Simulation summary

Within ωB97X-D3(BJ), the gas-phase ligand-exchange reaction ZrF4 + SiH2I2 → ZrF3I + SiH2FI is found to have an activation entropy at 298 K and 1 bar (from separated reactants, singlet path) of -160.6 J/(mol K) and a zero-point contribution to the activation enthalpy (from separated reactants, singlet path) of 3.6 kJ/mol.
Within r²SCAN+rVV10//rev-vdW-DF2, the bond scission of adsorbed Al(CH2CHCH2)(C2H5)2 that gives Al(CH2CHCH2)(C2H5)* and C2H5* on the Al-terminated (10-11) surface of Ni2Al3 (remark: this method puts whole depositions too far uphill) is found to have a reaction energy (each species adsorbed separately) of -0.58 eV.